Computed values

At the PBE0-D3(BJ)//ωB97X-D3(BJ) level, homolysis of the YCl₂(thf)–Cl bond in gas-phase YCl₃(thf) (thf: tetrahydrofuran) (remark: not checked against measurements) shows a bond dissociation energy at 0 K of 5.60 eV.